{"compound": "the gas-phase ligand exchange Ta(CH3)3Cl2 + Zn(C2H5)2 → Ta(C2H5)(CH3)2Cl2 + Zn(C2H5)(CH3)", "method": "r2SCAN-D4 on a saddle from the learned potential OrbMol-v2", "remark": "not checked against measurements; DFT didn't confirm this saddle", "saddle-point electronic energy relative to the reactant asymptote on the singlet PES (step 1 of 2) [kJ/mol]": 30.8}
{"compound": "the gas-phase protolysis WH2Cp2 + HBr → WH2CpBr + CpH", "method": "PW6B95-D3(BJ) on a saddle from the learned potential OrbMol-v2", "remark": "not checked against measurements; DFT didn't confirm this saddle", "singlet transition-state energy without ZPE relative to the free reactants [kJ/mol]": 115.4}